Simulation summary

Calculations on gaseous Ag(CNMe) (name: (methyl isocyanide)silver) with binary-encounter-Bethe (BEB) theory on Hartree-Fock orbitals with an ωB97M-V threshold (remark: not checked against measurements; Hartree-Fock's electronic state may differ from DFT's) yield a Maxwellian electron-impact ionization rate coefficient at T$_e$ = 2 eV of 2.7e-15 m³/s, a Maxwellian electron-impact ionization rate coefficient at T$_e$ = 3 eV of 9.2e-15 m³/s, a Maxwellian electron-impact ionization rate coefficient at T$_e$ = 5 eV of 3e-14 m³/s and a Maxwellian electron-impact ionization rate coefficient at T$_e$ = 10 eV of 1e-13 m³/s. With transition-state theory with Eckart tunneling on r2SCAN-D4//ωB97X-D3(BJ), we obtain for the protonolysis reaction TaF$_5$(g) + HI(g) → TaF$_4$I(g) + HF(g) (remark: the same calculation in ωB97M-V missed its lab check on rates) a log₁₀ of the second-order rate constant (cm³ molecule⁻¹ s⁻¹) in the infinite-pressure limit at 100 °C of -17.2, a log₁₀ of the second-order rate constant (cm³ molecule⁻¹ s⁻¹) in the infinite-pressure limit at 200 °C of -16.3, a log₁₀ of the second-order rate constant (cm³ molecule⁻¹ s⁻¹) in the infinite-pressure limit at 300 °C of -15.7 and a log₁₀ of the second-order rate constant (cm³ molecule⁻¹ s⁻¹) in the infinite-pressure limit at 400 °C of -15.2.